DFT results

| formula | space group | theory | lowest optical phonon at the zone centre (negative if imaginary) [cm⁻¹] |
|---|---|---|---|
| intermetallic Au6Ag2In | C2/m | PBEsol | 45.84 |
| intermetallic Sr3Mg2Au3Sn | Amm2 | PET-OMAD-S (machine-learned potential) | 47.46 |
| indium gallium telluride In2GaTe3 | C2/m | MACE-MPA-0 (machine-learned potential) | 35.60 |
| francium niobium fluoride FrNbF6 | R-3 | PBEsol | 31.13 |
| Cd3 Mg2 S1 Te4 | R3m | PET-MAD-S 1.6 (machine-learned potential) | 20.55 |
| Cl1 Sc1 Se1 | Pmmn | PET-MAD-S 1.6+D3(BJ) (machine-learned potential) | 83.74 |
| intermetallic Nb8Fe | Fmmm | MEAM (force field) | 77.83 |
| intermetallic Ti6AuGa5 | Immm | PBEsol | 85.34 |